First-principles data

Mg₂SnSiN₄ (I-42m), P = 20 GPa / PBE0 / calculated band-gap energy 4.09 eV
4H-SiC, (10-10)-plane biaxial strain: +1%, cell clamped out of plane / HSE03 / calculated band-gap energy 2.82 eV; vs measured: unstrained SiC (4H, P63mc): band gap 3.26 eV (indirect)
MgHgZn₂Te₄ (P-4m2) / GLLB-SC / calculated band-gap energy 1.41 eV
AuInS₂ (R-3m), under uniaxial strain of -1% in the [0001] direction / LAK / calculated band-gap energy 1.77 eV
NaLiTeO4 (I-4), +1.6% uniaxial strain along [110] / B3LYP / calculated band-gap energy 4.88 eV
Sn₂Bi₂Te₅ (P-3m1) / HSE / calculated band-gap energy 0.73 eV
Sr2SbSnBi (P21/m) / GGA-PBEsol / calculated band-gap energy 0.00 eV
Cs2KZrOH5 (I4mm) / evGW0@PBEsol / calculated band-gap energy 4.57 eV
Li2HfF6 (P-31m) / HSE / calculated band-gap energy 9.93 eV
Be₂PN₃ (Cmc2₁) / optB86b-vdW / calculated band-gap energy 4.95 eV
In₂GaP₃ (P3m1), biaxially strained by -2.25% in the (0001) plane / HSE / calculated band-gap energy 1.51 eV
Sc₂O (Fddd) / HSE / calculated band-gap energy 0.00 eV